{"formula": "OH-terminated α-cristobalite SiO₂(101) with 4.9 single Si-OH groups per nm²", "case": "band of the Si-O stretch of O bonded to Hf and Si (mixed with the Hf-O stretch of O bonded to Hf and Si; one mode per cell) at the reacting site after the step O-HfCl3* + H2O → O-HfCl2(OH)* + HCl (earlier: HfCl4 binds at O-H and loses Cl as HCl), cell area 1.6 nm²", "xc": "DFT (PBEsol)", "remark": "the product may have lower forms", "⟨d⟩ of the stretching bonds [Å]": 1.632}
{"formula": "AlN(101̄0) surface with each top-layer Al capped by one NH₂ and each top-layer N by one H", "case": "band of the antisymmetric C-H stretch of CH3 bonded to N (the lower in wavenumber of 2 such; one mode per cell) at the reacting site after the step N-H* + Hf(NEtMe)4 → N-Hf(NEtMe)3* + HNEtMe, cell area 0.9 nm²", "xc": "r2SCAN+rVV10", "remark": "the product may have lower forms", "⟨d⟩ of the stretching bonds [Å]": 1.103}